We ran r2SCAN meta-GGA on C incorporated on the N sublattice (CN) (site 3 of 4) in In4Al3N7 (I-4m2) (7.14% C substitution) and found that its unit cell dimension a is 3.323 angstrom, its unit-cell parameter c is 33.70 angstrom, its average distance from the impurity site to the 4 nearest atoms is 2.084 angstrom and its volume change per atom is 0.965 %.

When Re incorporated on the Mo sublattice (Re(Mo)) in TaVMoRu (P4mm) (substituted fraction x = 1/8) is calculated with r2SCAN meta-GGA, the unit cell dimension a is 3.107 angstrom, the unit-cell parameter c is 6.223 angstrom, the average distance from the impurity site to the 14 nearest atoms is 2.862 angstrom and the volume change per atom is -0.221 %.

When Mo substituting for V (site 2 of 2) in WV2IrO8 (Imm2) (1 in 6) is calculated with r2SCAN meta-GGA, the unit cell dimension a is 6.559 angstrom, the lattice parameter b is 6.691 angstrom, the unit-cell parameter c is 5.821 angstrom, the average distance from the impurity site to the 6 nearest atoms is 1.989 angstrom and the volume change per atom is 1.004 %.

We ran r2SCAN meta-GGA on MoNi2Cu (P4/mmm) and found that its unit cell dimension a is 2.607 angstrom, its unit-cell parameter c is 7.019 angstrom, its volumetric mass density is 9.642 g cm⁻³, its ⟨dNN⟩ is 2.513 angstrom and its shortest interatomic distance d_min is 2.482 angstrom.

We ran r2SCAN meta-GGA on Nb incorporated on the Ru sublattice (NbRu) in LiAg3Ru2O6 (C2/m) (substituted fraction x = 1/6) and found that its unit cell dimension a is 5.202 angstrom, its lattice parameter b is 8.939 angstrom, its unit-cell parameter c is 6.625 angstrom, its average distance from the impurity site to the 6 nearest atoms is 2.012 angstrom and its volume change per atom is 0.590 %.

When a (010)-oriented film of HCdOF (≈11-Å-thick layer, indices in the ordered crystal's lattice basis) is calculated with DFT (PBEsol), the unit cell dimension a is 3.451 angstrom, the lattice parameter b is 4.788 angstrom and the distance between the outermost atomic planes is 9.603 angstrom.

When Ge incorporated on the Bi sublattice (GeBi) in Ba5Bi2P (P-1) (substituted fraction x = 1/8) is calculated with r2SCAN meta-GGA, the unit cell dimension a is 8.192 angstrom, the lattice parameter b is 9.121 angstrom, the unit-cell parameter c is 10.36 angstrom, the average distance from the impurity site to the 8 nearest atoms is 3.578 angstrom and the volume change per atom is -1.045 %.

We ran r2SCAN meta-GGA on Sc3BiN (R-3m) (remark: doubtful: the k-mesh, or the interpolation on it, may be too coarse) and found that its unit cell dimension a is 6.344 angstrom and its unit-cell parameter c is 7.778 angstrom.

When U4ReOsAl6 (P-3m1) is calculated with DFT (PBEsol), the unit cell dimension a is 5.215 angstrom, the unit-cell parameter c is 8.982 angstrom, the volumetric mass density is 11.70 g cm⁻³, the ⟨dNN⟩ is 2.762 angstrom and the shortest interatomic distance d_min is 2.599 angstrom.

When Ni incorporated on the Mg sublattice (NiMg) in trirutile magnesium ditantalate (substituted fraction x = 1/4) is calculated with HSE06 hybrid DFT, the unit cell dimension a is 4.724 angstrom, the unit-cell parameter c is 9.165 angstrom, the average distance from the impurity site to the 6 nearest atoms is 2.092 angstrom and the volume change per atom is -0.160 %.

When Zr substituting for Ta in L12 TaIr3 (Pm-3m) (1 in 8) is calculated with r2SCAN meta-GGA, the unit cell dimension a is 3.912 angstrom, the average distance from the impurity site to the 12 nearest atoms is 2.796 angstrom and the volume change per atom is 0.509 %.

We ran r2SCAN meta-GGA on Pt incorporated on the vanadium sublattice (Pt(V)) in B-vanadia (C2/c) (25% Pt substitution) and found that its unit cell dimension a is 12.22 angstrom, its lattice parameter b is 4.651 angstrom, its unit-cell parameter c is 5.255 angstrom, its average distance from the impurity site to the 3 nearest atoms is 1.944 angstrom and its volume change per atom is 2.446 %.

We ran r2SCAN meta-GGA on CaRu2Zn2B (P4/mmm) and found that its unit cell dimension a is 4.189 angstrom and its unit-cell parameter c is 5.394 angstrom.

When InBi4Se7 (P-3m1) is calculated with r2SCAN+D3(BJ), the unit cell dimension a is 4.148 angstrom and the unit-cell parameter c is 22.82 angstrom.

We ran DFT (PBEsol) on MgLa5Sc2 (I4mm) and found that its unit cell dimension a is 6.965 angstrom and its unit-cell parameter c is 9.887 angstrom.

When Ga substituting for Si (site 3 of 8) in Si8CGe7 (Pm) (1 in 16) is calculated with r2SCAN meta-GGA, the unit cell dimension a is 6.632 angstrom, the lattice parameter b is 3.820 angstrom, the unit-cell parameter c is 12.73 angstrom, the average distance from the impurity site to the 4 nearest atoms is 2.374 angstrom and the volume change per atom is 0.393 %.

When manganese(IV) oxide (MnO2) (Pnnm) is calculated with DFT (PBEsol), the unit cell dimension a is 4.334 angstrom, the lattice parameter b is 4.405 angstrom and the unit-cell parameter c is 2.829 angstrom.

When a (0001)-oriented film of TaNb2Co9 (≈12-Å-thick layer, indices in the ordered crystal's lattice basis) is calculated with DFT (PBEsol), the unit cell dimension a is 5.092 angstrom, the ⟨dNN⟩ is 2.468 angstrom and the distance between the outermost atomic planes is 10.27 angstrom.

We ran r2SCAN meta-GGA on CuGe (P63/mmc) and found that its unit cell dimension a is 3.796 angstrom, its unit-cell parameter c is 4.892 angstrom, its volumetric mass density is 7.410 g cm⁻³, its ⟨dNN⟩ is 2.478 angstrom and its shortest interatomic distance d_min is 2.446 angstrom.

When HfPdCuIn (F-43m) is calculated with r2SCAN meta-GGA, the unit cell dimension a is 6.457 angstrom, the volumetric mass density is 11.43 g cm⁻³, the ⟨dNN⟩ is 2.796 angstrom and the shortest interatomic distance d_min is 2.796 angstrom.

When Sc3CoIn (P63/mmc) is calculated with r2SCAN meta-GGA, the unit cell dimension a is 6.891 angstrom and the unit-cell parameter c is 5.088 angstrom.

We ran HSE06 hybrid DFT on zinc monoselenide (ZnSe) (Cm) and found that its unit cell dimension a is 6.980 angstrom, its lattice parameter b is 12.09 angstrom and its unit-cell parameter c is 19.90 angstrom.

When Ca3PdAg2 (P4/mmm) is calculated with r2SCAN meta-GGA, the unit cell dimension a is 3.629 angstrom and the unit-cell parameter c is 10.84 angstrom.

When In substituting for Sn in Rh7Sn (Fm-3m) (1 in 4) is calculated with r2SCAN meta-GGA, the unit cell dimension a is 7.716 angstrom, the average distance from the impurity site to the 12 nearest atoms is 2.734 angstrom and the volume change per atom is -0.070 %.

We ran r2SCAN meta-GGA on Lu substituting for Zr (site 2 of 2) in Zr2Nb2WC5 (Cm) (1 in 6) and found that its unit cell dimension a is 5.564 angstrom, its lattice parameter b is 3.214 angstrom, its unit-cell parameter c is 13.26 angstrom, its average distance from the impurity site to the 6 nearest atoms is 2.352 angstrom and its volume change per atom is 0.390 %.

When P incorporated on the S sublattice (PS) (next to 1 Zn) in Zn2In2S5 (R3m) (substituted fraction x = 1/20) is calculated with r2SCAN+D3(BJ), the unit cell dimension a is 3.848 angstrom, the unit-cell parameter c is 45.90 angstrom, the mean separation between the doped site and its nearest neighbour (NN) is 2.243 angstrom and the volume change per atom is 0.283 %.

We ran r2SCAN meta-GGA on Re incorporated on the Fe sublattice (ReFe) in Be4FeSi (F-43m) (25% Re substitution) and found that its unit cell dimension a is 5.881 angstrom, its average distance from the impurity site to the 16 nearest atoms is 2.488 angstrom and its volume change per atom is 3.712 %.

When Zr substituting for Ti in Li2TiTeO6 (R3) (1 in 4) is calculated with r2SCAN meta-GGA, the unit cell dimension a is 5.078 angstrom, the unit-cell parameter c is 13.53 angstrom, the average distance from the impurity site to the 6 nearest atoms is 2.065 angstrom and the volume change per atom is 2.273 %.

When Mo incorporated on the Te sublattice (MoTe) in α-tellurium(IV) oxide (P41212) (25% Mo substitution) is calculated with HSE06 hybrid DFT, the unit cell dimension a is 5.051 angstrom, the unit-cell parameter c is 6.887 angstrom, the average distance from the impurity site to the 4 nearest atoms is 1.960 angstrom and the volume change per atom is -4.818 %.

We ran HSE06 hybrid DFT on RbScPo2 (R-3m) and found that its unit cell dimension a is 4.431 angstrom, its unit-cell parameter c is 25.98 angstrom, its volumetric mass density is 6.185 g cm⁻³, its ⟨dNN⟩ is 3.210 angstrom and its mean Sc–neighbor distance (6 nearest neighbors) is 3.047 angstrom.

When Sb substituting for Ag in Ti2Ag (I4/mmm) (1 in 9) is calculated with r2SCAN meta-GGA, the unit cell dimension a is 2.925 angstrom, the unit-cell parameter c is 12.12 angstrom, the average distance from the impurity site to the 12 nearest atoms is 2.956 angstrom and the volume change per atom is 1.192 %.

We ran r2SCAN meta-GGA on BaB2SiSe6 (P1) and found that its unit cell dimension a is 6.140 angstrom, its lattice parameter b is 6.245 angstrom and its unit-cell parameter c is 6.326 angstrom.